DFT results

amorphous InGaZnO4, O atom (bonded to 1 In and 2 Ga; 3.35 Å from the defect) at an O vacancy holding one H (charge +1; as H on metal; the missing O was bonded to 1 In, 1 Ga and 2 Zn; nearest metals Ga at 1.9 Å, In at 2.3 Å, Zn at 2.6 Å, Zn at 3.1 Å and In at 3.6 Å) by r2SCAN (remark: such values missed their lab check; a learned potential made the glass; includes a lasting rearrangement of the glass) => electric quadrupole coupling constant C_Q of the O-17 nucleus 4.13 MHz, quadrupolar asymmetry 0.67